Computed values

GGA-PBEsol predicts that Al7BSb8 (Imm2) (remark: doubtful: the gap is so narrow that the bands may be inverted) has an orientationally averaged effective hole mass (harmonic average) of 0.316 m_0.
DFT-LDA gives a F substitutional on O (4-fold site) in AgNi₂IrO₆ (R3, rhombohedral) (site fraction 1/24) an average DOS within approximately ±0.4 eV of the Fermi level of 0.738 states/eV per atom, a spin polarisation in the vicinity of the Fermi level of -9.97 %, a total spin moment per cell of 3.861 Bohr magnetons and a max. atomic spin moment ms of 1.028 Bohr magnetons.
r²SCAN gives CoMo₅Ta₆ (Immm, orthorhombic) a unit-cell edge length a of 4.513 Å, a cell parameter along the b axis of 6.372 Å, a c of 13.54 Å, a D_calc of 13.85 g/cc, an average distance from each atom to its closest neighbor of 2.746 Å and a mean bond length at the Mo site for 8-fold coordination of 2.764 Å.
HISS gives the (110) surface of Ti4AuIn3 (P4/mmm) (6.2 Å film) an E_vac − EF of 4.3 eV.
r²SCAN predicts that a neutral missing Cu atom in CuScMg₂ (P4mm, tetragonal) (32-atom supercell, referenced to the pure elements) has a formation energy of 1.1 eV.
r²SCAN predicts that a MgSrGe(001) slab (Pnma, orthorhombic) (8.5-Å-thick slab) has an electron affinity χ of 2.2 eV.
r2SCAN+rVV10+SOC predicts that Pb substituting for Sn in SnZrNb2S8 (P3m1) (1 in 4) has an average DOS within approximately ±0.4 eV of the Fermi level of 0.349 states/eV per atom.
GGA-PBEsol gives VAg₂BaS₄ (I222, orthorhombic) an average DOS within approximately ±0.4 eV of the Fermi level of 0.330 states/eV per atom, a spin polarisation in the vicinity of the Fermi level of 87.23 % and a max. atomic spin moment ms of 0.907 Bohr magnetons.
GGA-PBEsol predicts that a MnNbAs(101̄0) slab (P6̄2m, hexagonal) (16.7-Å-thick slab) (remark: not the ground state; doubtful) has an E_vac − EF of 4.0 eV.
r2SCAN+SOC gives a Ni₂YbSi₂(100) slab (I4/mmm, tetragonal) (7.8-Å-thick slab) a calculated energy band gap of 0.0 eV.
DFT-LDA gives a neutral missing Co atom in Co₄IrTa (F4̄3m, cubic) (24-atom supercell, referenced to the pure elements) (remark: doubtful: it includes the strain energy of another functional's geometry) a formation energy of 1.8 eV.
rSCAN gives a Pd substitutional on Ru (site 7 of 9) in Ir₇Ru₉ (P3m1, trigonal) (11.1% Pd doping) an average DOS within approximately ±0.4 eV of the Fermi level of 0.936 states/eV per atom.
GGA-PBEsol predicts that a neutral W-on-Mo antisite in TaNbWMo (F-43m) (32-atom cell) has an average DOS within approximately ±0.4 eV of the Fermi level of 0.699 states/eV per atom.
GGA-PBEsol gives a Te substitutional on Mg in pyrite-type MgO₂ (site fraction 1/16) a total spin moment per cell of 2 Bohr magnetons and a max. atomic spin moment ms of 0.152 Bohr magnetons.
GGA-PBEsol gives a Ga substitutional on C in eitelite MgNa₂C₂O₆ (site fraction 1/8) a ΔE_sub of 3.2 eV.
GGA-PBEsol gives an Au substitutional on Rh in InPdRhY (F4̄3m, cubic) (site fraction 1/8) an average DOS within approximately ±0.4 eV of the Fermi level of 0.600 states/eV per atom.
HSE gives an Au₅Hf₃(110) slab (P4/mmm, tetragonal) (4.9-Å-thick slab) a calculated energy band gap of 0.0 eV.
r²SCAN gives the (11-20) surface of LaZnAsN (R3m) (4.0 Å film) a specific surface energy of 0.8 J m-2.
r²SCAN gives a Cd substitutional on Ag in AgKF₆ (R3̄m, rhombohedral) (site fraction 1/4) a total spin moment per cell of 2.999 Bohr magnetons and a max. atomic spin moment ms of 0.381 Bohr magnetons.
HSE predicts that a neutral Te antisite on the Se site (next to 4 Hg) in Hg₅CdSe₂Te₄ (Cm, monoclinic) (36-atom simulation cell) has a calculated gap between the highest occupied and lowest unoccupied levels of 0.091 eV.
HSE gives the (100) surface of Hf2IrSi2 (P4/mbm) (9.3 Å film) (remark: doubtful: it includes the strain energy of another functional's geometry) a specific surface energy of 2.2 J m-2.
TASK predicts that the (010) surface of PbSnSTe (P21/m) (6.5 Å film) has an electron affinity χ of 3.3 eV.
r2SCAN+D3(BJ)-ATM+SOC predicts that an Al₈Mo₂Nb(100) slab (C2/m, monoclinic) (13.6-Å-thick slab) has an average DOS within approximately ±0.2 eV of the Fermi level of 0.346 states/eV per atom.
HSE gives a CrB-type MnB(001) slab (8.8-Å-thick slab) a magnetic moment per atom of 1.4 μ_B/atom.